Computed values

compound	system	functional	remark	result
low-density amorphous InGaZnO$_{4}$ (5.24 g/cm³)	O atom (neighbours Ga at 1.83 Å (which has 4 O), Zn at 1.88 Å (3 O), Zn at 1.90 Å (3 O); 3.28 Å from the defect) at an O vacancy (charge 0; the missing O was bonded to 1 In and 2 Zn; nearest metals In at 1.7 Å, Zn at 1.7 Å, Zn at 2.9 Å, Ga at 3.1 Å and Ga at 3.3 Å)	r²SCAN ΔSCF	not checked against measurements; a learned potential made the glass	O 1s core-level binding energy shift relative to the O average in the defect-free film 0.86 eV
SiO$_{2}$ on InGaZnO$_{4}$ (both amorphous, model 2)	O atom (bonded to 1 Ga at 1.84 Å and 2 In at 2.04 to 2.15 Å; 0.6 Å into the amorphous InGaZnO4 from the interface) in a stack	HSE06 ΔSCF	atoms' shifts narrowly missed their lab check; one small model of the interface	O 1s core-level shift with respect to the mean binding energy in the a-InGaZnO$_{4}$ interior 0.06 eV
bare NiSi(010), in the setting Pnma, whose b is the shortest axis	O atom (bonded to Si and 2 Ni of the surface) of reacted O3 (split into O (on Si) and 2 × O (on Ni and Si)), coverage 0.89 per nm²	RPBE ΔSCF on r²SCAN+rVV10 geometries	not checked against measurements; the thin slab distorts; the surface is metastable, as it has a lower form; other products may be lower	O 1s core-level shift vs. O-bonded O in gaseous O$_{3}$ (adsorbate-free surface work function added to the binding energy) -6.72 eV
amorphous Si2N2O with 1.7 NH2, 3.4 OH and 3.4 NH per nm²	O atom (in C5HF6O2, which has no bond to the surface; bonded to C; accepting an H bond from O; one of 2 alike) of reacted hexafluoroacetylacetone (enol) (split into C5HF6O2 (with no bond to the surface) and H (on N)), coverage = 0.85/nm2	PBEsol ΔSCF on r²SCAN+rVV10 geometries	not checked against measurements; one small patch, and a learned potential made the glass; the surface is metastable, as it has a lower form; other products may be lower	core-level O 1s binding-energy shift (relative to O bonded to C in gaseous Hhfac) -2.97 eV
amorphous phase of In-Ga-Zn-O with 4:2:3 cation stoichiometry	O atom (neighbours Ga at 1.90 Å (which has 5 O), Ga at 1.93 Å (5 O), Zn at 1.95 Å (4 O), In at 2.28 Å (6 O)), undefected host, quenched structure no. 1	r²SCAN ΔSCF	not checked against measurements; a learned potential made the glass	O 1s core-level binding energy shift relative to the O average in the defect-free film 0.37 eV
amorphous phase of In-Ga-Zn-O with 3:1:2 cation stoichiometry	O atom (neighbours Zn at 1.96 Å (which has 4 O), Zn at 1.97 Å (4 O), In at 2.21 Å (6 O), Zn at 2.27 Å (5 O); 2.59 Å from the defect) at interstitial H (charge -1; as H on metal; nearest metals Ga at 1.6 Å, Zn at 2.1 Å, In at 3.1 Å, Zn at 3.2 Å and In at 3.3 Å)	LAK ΔSCF on r²SCAN geometries	not checked against measurements; a learned potential made the glass; usually not the lowest form at this charge; includes a lasting rearrangement of the glass; without the cell's charged background, about 0.2 eV higher per unit of positive charge	O 1s core-level binding energy shift relative to the O average in the defect-free film -0.66 eV
amorphous phase of In-Ga-Zn-O with 1:2:1 cation stoichiometry	O atom (of those within 4 Å) whose 1s level changes most at an O vacancy holding two H (charge 0)	LAK ΔSCF on r²SCAN geometries	not checked against measurements; a learned potential made the glass; some sites include a lasting rearrangement of the glass	average O 1s binding energy shift of 4 sites with respect to the O average in the defect-free film -0.52 eV; shift in O 1s core-electron binding energy (ΔCEBE) from the O average of the film without defects, minimum of 4 sites -0.83 eV; XPS binding-energy shift of O 1s from the oxygen average in the defect-free film (highest value among 4 sites) 0.00 eV; O 1s XPS BE shift variability between sites (1 SD, n = 4) 0.38 eV
amorphous phase of In-Ga-Zn-O with 1:4:1 cation stoichiometry	O atom (neighbours Ga at 1.81 Å (which has 4 O), Ga at 1.85 Å (4 O), Zn at 1.99 Å (5 O)), undefected host, quenched structure no. 1	r²SCAN ΔSCF	not checked against measurements; a learned potential made the glass	O 1s core-level binding energy shift relative to the O average in the defect-free film 0.51 eV